Calculated properties

hauerite (MnS2) (space group Pa-3); revTPSS; formation energy from the elements: -0.40 eV per atom [measured: formation enthalpy -53.5 kcal/mol, or -0.773 eV/atom (298 K)]